First-principles data

Compound & Symmetry & Theory & Result & expt. \\
\hline
Al2 Pd5 Y1 & I4/mmm, tetragonal & r2SCAN & ρ$_{calc}$ 8.92 g/cm³; energy above the lowest-energy combination of other phases -36 meV per atom; atomization energy per atom 4.93 eV per atom; DOS(E$_F$) 0.24 per eV per atom & - \\
N2 Pr1 Ti1 & Pmmn, orthorhombic & r2SCAN & cell volume per atom 13.7 A^3/atom & - \\
gallium arsenate (GaAsO$_4$) & P$\bar{4}$3n, cubic & HSE06 & ΔE$_f$ -1.56 eV per atom & GaAsO4 (P3121): formation enthalpy = -240.6 kcal/mol (298 K) \\
Cd1 Cs2 Hg1 Pt1 & Immm, orthorhombic & r2SCAN & energy above the lowest-energy combination of other phases 40 meV per atom; DOS(E$_F$) 0.39 per eV per atom & - \\